DFT results

Q: What does DFT-LDA give for the (100) Hf$_{3}$Si surface [No. 139] (6.2 Å thick film)?
A: The work function is 3.65 eV.

Q: What does DFT (PBEsol) give for the (110) CaMgGa$_{2}$ surface [No. 225] (9.8 Å thick film)?
A: The work function is 3.50 eV.

Q: What does HSE06 hybrid DFT give for the (100) surface of CaSc2Pd2 [P4/mbm] (7.8 Å film)?
A: The work function is 3.49 eV.

Q: What does DFT (PBEsol) give for the (110) surface of La4AgAl [P4/mmm] (5.4 Å film)?
A: The work function is 3.21 eV.

Task: estimate the r2SCAN meta-GGA result for the (100) PtSnTe surface [No. 29] (9.7 Å thick film).
Answer: work function 4.62 eV

Q: What does DFT (PBEsol) give for the (110) Mg$_{2}$NiAg surface [No. 123] (19.5 Å thick film)?
A: The work function is 4.01 eV.

Q: What does HSE12s give for the (110) Ag$_{3}$Cu$_{7}$ surface [No. 47] (8.1 Å thick film) (remark: doubtful: the cells may differ in a second way, such as a distortion that only some of them made, so their differences needn't come from the stated change)?
A: The work function is 4.40 eV.

Q: What does r2SCAN meta-GGA give for the (110) Ta$_{2}$WMn surface [No. 123] (4.4 Å thick film) (remark: doubtful)?
A: The work function is 4.67 eV.

Task: estimate the DFT (PBEsol) result for the (101) surface of Sr5Mg4Zn [P4/mmm] (8.0 Å film).
Answer: work function 2.92 eV

Task: estimate the DFT (PBEsol) result for the (010) surface of AgCoF4 [Cmmm] (14.5 Å film) (remark: not the ground state).
Answer: work function 6.87 eV

Q: What does r2SCAN meta-GGA give for the (11$\bar{2}$0) TaNb$_{2}$VN$_{4}$ surface [No. 187] (5.8 Å thick film) (remark: doubtful)?
A: The work function is 4.05 eV.

Task: estimate the r2SCAN meta-GGA result for the (10$\bar{1}$0) RhAl$_{6}$Ge$_{2}$ surface [No. 189] (5.8 Å thick film).
Answer: work function 4.08 eV

Task: estimate the HSE06 hybrid DFT result for the (101) NiCu$_{4}$Al$_{5}$ surface [No. 123] (5.8 Å thick film).
Answer: work function 4.27 eV

Task: estimate the r2SCAN meta-GGA result for a (100) film of HfRhSi (about 13 Å thick).
Answer: work function 2.96 eV

Q: What does AM05 give for the (11$\bar{2}$0) NiAgF$_{2}$ surface [No. 166] (7.3 Å thick film)?
A: The work function is 4.31 eV.

Task: estimate the DFT (PBEsol) result for the (11-20) surface of HfTaSi2C4 [P3m1] (4.9 Å film).
Answer: work function 3.93 eV